crystal  case  functional  remark  coverage-induced shift of the transition-state energy from its clean-surface value, both relative to the gas phase [eV]
Si₂Cl₆* dissociation to 2 SiCl₃* on the Si termination of NiSi₂(111), precovered with 15.6 Si per nm²  1.15 nm² of surface per periodic cell  RPBE//rev-vdW-DF2  a lower path, on which other bonds change too, may exist; only an estimate, as no saddle converged; the clean surface's value is doubtful; further bonds break past the saddle; it binds differently on the clean surface  1.44